{"compound": "cyclo[C(C(C)(CH))CCC(CH₃)(O)CHCH](ads) → cyclo[C(C(C)₂)CCC(CH₃)(O)CHCH](ads) + H(ads) on Ru(101̄1)", "method": "rev-vdW-DF2", "remark": "not checked against measurements", "reaction energy with each species adsorbed separately [eV]": 0.21}
{"compound": "pristine W(110)", "system": "reaction triazole → C2H2N3* + H* (by N-H scission; triazole = 1,2,4-triazole), in-plane cell area 1.13 nm²", "method": "rev-vdW-DF2//r²SCAN+rVV10", "remark": "not checked against measurements", "adsorbed-product state energy with respect to the isolated reactants (with annealing of the surface) [eV]": -2.51}
{"compound": "an isolated pair of neutral Ca and Kr atoms", "system": "lowest electronic state found, relative to the separate atoms", "method": "scalar-relativistic CCSD(T)", "remark": "not checked against measurements", "V(r = 0.9 Å) [eV]": 208.9, "V(r = 1 Å) [eV]": 141.1, "V(r = 1.2 Å) [eV]": 69.83, "V(r = 1.3 Å) [eV]": 49.84, "V(r = 1.4 Å) [eV]": 35.81, "V(r = 1.5 Å) [eV]": 25.88}
{"compound": "bare α-Al2O3(0001)", "system": "surface O atom (bonded to Al, and to Mo of the adsorbate; 0.7 Å above the adsorbate-free surface's top heavy atom) beside intact adsorbed MoF6, coverage 0.73 per nm²", "method": "r²SCAN on r²SCAN+rVV10 geometries", "remark": "partly dissociated, with a bond stretched by over 18%; at best metastable, as a reacted form is lower; a bond of the surface opens; less sure, as electrons probably drifted into a level that the hole pulls down", "Bader charge of O with the core hole (hole charge included) [e]": -0.77}